Simulation summary

When TiPtAl2 [P4/mmm, #123] is calculated with DFT-PBEsol, the N(E) within ~0.2 eV of EF is 0.514 states/eV per atom, the average vF is 4.681 10⁵ m/s, the G_VRH is 77.13 GPa, the VRH Young's modulus is 199.4 GPa, the C11 is 250.2 GPa and the C12 is 118.1 GPa.
We ran DFT-PBEsol on YHfRuAg [P4mm, #99] and found that its theoretical Eg is 0.0 eV.
We ran DFT (LDA) on Mg2RuIn3 [R-3m, #166] (remark: doubtful: it includes the strain energy of another functional's geometry) and found that its formation energy per atom is 0.0 eV per atom.
We ran DFT (r2SCAN) on Ti2Zn3Ga [Pmm2] (on the lattice of Zr2Zn3Ga) and found that its average nearest-neighbor distance is 2.610 Å and its ⟨dNN⟩ (Ti site, 14-fold coordination) is 2.991 Å.
We ran PET-OMAD-S (machine-learned potential) on LuCuSn [P6_3mc, #186] and found that its formation energy per atom is -0.6 eV per atom.
When KTlCu4Nb2S8 [Pm, #6] is calculated with hybrid DFT (HSE06), the theoretical Eg is 2.6 eV.
When HfInN2 [P4/mmm, #123] is calculated with AM05, the cell volume per atom is 12 Å³ per atom.
When HfRuIrTl [F-43m] is calculated with PET-OMAD-S (machine-learned potential) (remark: without LO-TO splitting), the highest Γ-point phonon frequency is 178 cm-1.
We ran SevenNet-0 (machine-learned potential) on MgCdZn2O4 [P-42m, #111] and found that its wavenumber of the lowest-lying optical phonon at the Brillouin zone centre (negative if imaginary) is 105.9 cm-1.
When AlBN2 [R3m, #160] (biaxial ε∥ = +2%, (0001) plane) is calculated with DD-PBE0, the theoretical Eg (direct) is 5.687 eV.
We ran DFT (r2SCAN) on RuWCN [Pmn2_1, #31] and found that its cell volume per atom is 10 Å³ per atom.
When RhIn2 [I4/mcm, #140] is calculated with DFT (r2SCAN) (remark: doubtful), the formation energy per atom is -0.4 eV per atom.
We ran r²SCAN+D3(BJ) on AgCuAl4 [P4/mmm, #123] and found that its N(E) within ~0.2 eV of EF is 0.238 states/eV per atom.
We ran PET-OMAD-S+D3(BJ) (machine-learned potential) on BaTeBr [Immm, #71] and found that its wavenumber of the lowest-lying optical phonon at the Brillouin zone centre (negative if imaginary) is 10.56 cm-1.
When HfWSi [P4/nmm, #129] is calculated with PET-OMat-S (machine-learned potential), the maximum phonon frequency at Γ (simulation cell) is 363.0 cm-1.
When PbCd3Se3S [Cm, #8] is calculated with DFT (r2SCAN) (remark: doubtful), the orientationally averaged effective hole mass (harmonic average) is 1.054 mₑ.
When NiAs-type BaO [P63/mmc] (+2.4% uniaxial strain along [1-100], other dimensions held) is calculated with SG4, the low-frequency dielectric constant is 32. Measurements on unstrained BaO (Fm-3m) find a static permittivity of 34 (at 248 and 333 K, 600 MHz).
When SrCoF6 [R-3m, #166] is calculated with r²SCAN+rVV10, the theoretical Eg is 0.7 eV.
We ran DFT-PBEsol on Lu2PdZnO6 [R-3, #148] and found that its average electronic part of the relative permittivity is 6.939 and its static refractive index n(0) averaged over directions is 2.634.
When In5AlP4As2 [P3m1, #156] ((0001) in-plane biaxial strain of +2.4%, no out-of-plane cell relaxation) is calculated with hybrid DFT (HSE06) (remark: without LO-TO splitting), the highest Γ-point phonon frequency is 416 cm-1.
We ran DFT-PBEsol on TlCdRhCl6 [P312, #149] (biaxial ε∥ = -0.5%, (10-10) plane) and found that its E_strain is 0.124 meV atom⁻¹ and its mean biaxial stress (tension positive) is -0.145 GPa.
We ran vdW-DF2 on Ti4SiO [P2/m, #10] and found that its formation energy per atom is -0.9 eV per atom.
We ran DFT (r2SCAN) on Hf2Rh2AsP [P-4m2, #115] and found that its me* is 0.35 mₑ.
When BiSeCl [P6_3mc, #186] is calculated with optB86b-vdW, the formation energy per atom is -0.7 eV per atom.